optB88-vdW//rev-vdW-DF2 gives the reaction of adsorbed N<sub>2</sub>H<sub>4</sub> with adsorbed Br to give adsorbed NH<sub>2</sub>NH and adsorbed HBr on Mo(110) pre-covered with 3.6 Br atoms per nm² (simulation cell of 1.12 nm² in the surface plane) (remark: the same calculation in rev-vdW-DF2 missed its lab check on clean surfaces' barriers) an E<sub>act</sub> vs. separately adsorbed reactants of 2.01 eV and a reverse reaction barrier with respect to separately adsorbed products of 0.69 eV.
RPBE//rev-vdW-DF2 gives Ni(CH<sub>2</sub>CHCH<sub>2</sub>)<sub>2</sub>* + H* → Ni(CH<sub>2</sub>CHCH<sub>2</sub>)* + CH<sub>3</sub>CHCH<sub>2</sub>* over the Ni-terminated δ-Ni<sub>2</sub>Si (100) surface (cell axes b < a < c) (remark: the barrier may be far too high, as the path may not begin at the reactant's lowest pose) an E<sub>act</sub> vs. separately adsorbed reactants of 0.66 eV.
RPBE//rev-vdW-DF2 gives the reaction Ru(cymene)(chd)* + O* → Ru(chd)* + cyclo[C(CH(CH3)2)CHCHC(CH3)(O)CHCH]* on Ru(10-15) (chd: 1,3-cyclohexadiene, cymene: p-cymene) (remark: the barrier may be far too high, as the path may not begin at the reactant's lowest pose) an E<sub>act</sub> vs. separately adsorbed reactants of 3.20 eV.
RPBE//rev-vdW-DF2 gives the elementary step CoCl<sub>2</sub>* + SiI<sub>3</sub>* → CoCl* + SiClI<sub>3</sub>* on Si-terminated CoSi<sub>2</sub>(111) (remark: further bonds break past the saddle) an E<sub>act</sub> vs. separately adsorbed reactants of 1.06 eV.